Within PBEsol, the band of the symmetric Mo-O stretch of O bonded to Mo (one mode per cell) at the reacting site after the step N-H* + MoO2Cl2 → N-MoO2Cl* + HCl on (2×1)-reconstructed Si(100) surface with each dimer capped by one NH₂ and one H and all NH₂ on the same side of the row (1.2 nm² per periodic cell) (remark: the product may have lower forms) is found to have a ν̃_harm of 981 cm⁻¹.
Within PBEsol, the band of the O-H stretch of weakly hydrogen-bonded OH bonded to Si (the higher in wavenumber of 2 such; 2 modes per cell) at the reacting site after the step O-H* + HfBr4 → O-HfBr3* + HBr on hydroxylated α-cristobalite SiO₂(101) (single silanols, 4.9 OH/nm²) (1.6 nm² per periodic cell) (remark: such values missed their lab check in r2SCAN+rVV10; the product may have lower forms) is found to have an intensity-weighted centroid of the harmonic frequencies of 3579 cm⁻¹.